Simulation summary

| Compound | Space group | Case | Theory | Remark | B0 [GPa] | measured |
|---|---|---|---|---|---|---|
| TiTaNbCo | F-43m, #216 | in the unit cell of TiTaMoCo | GGA-PBEsol | - | 214 | - |
| Ag2SnSbTe4 | P2/m, #10 | - | PET-OMat-S (machine-learned potential) | - | 48 | - |
| Sr2PdH4 | I4/mmm, #139 | in the unit cell of Ca2PdH4 | PET-MAD-S 1.6 (machine-learned potential) | - | 75 | - |
| Ag5Sn | R32 | - | AM05 | - | 111 | - |
| Ag3Mn3VSe8 | R-3m, #166 | - | PET-OMat-S (machine-learned potential) | - | 54 | - |
| Mg7Ga | P-6m2 | on the lattice of Mg7Sn | GGA-PBEsol | - | 33 | - |
| K2AgAuS2 | P-6m2, #187 | - | GGA-PBEsol | doubtful: the cell is unstable against strain in DFT | 40 | - |
| Sc2PdAg | Fm-3m, #225 | - | r²SCAN | - | 105 | - |
| GaN | P42/mnm, #136 | - | GGA-PBEsol | - | 176 | GaN (wurtzite, P63mc): bulk modulus = 204 GPa |
| Ta3Pd | Pm-3n, #223 | - | GGA-PBEsol | - | 223 | - |
| Rb2GeBr4 | I4/mmm, #139 | - | WC | - | 19 | - |
| Y3Co3Ge | Cmcm, #63 | - | r²SCAN | - | 98 | - |